Simulation summary

crystal  system  functional  remark  log10(uptake rate on H-terminated Ge / uptake rate on SiO2) at 400 °C  log10(uptake rate on H-terminated Ge / uptake rate on SiO2) at 500 °C  log10(uptake rate on H-terminated Ge / uptake rate on SiO2) at 600 °C
Ge(100)-(2×1) surface with two H per dimer (one on each atom) versus an amorphous SiO2 surface with 4.1 OH sites per nm²  initial uptake of GeH4 with no inhibitor, precursor at 10 Pa  transition-state theory on r2SCAN+rVV10 (no better than guessing on published processes)  this method missed its lab check on sticking probabilities; first steps on ideal surfaces, not a film's selectivity; one patch of a glass that a learned potential made; the reference surface relaxed to a lower form; the slab has a lower form; this approach missed its lab check on selectivity  -0.9  -0.6  -0.4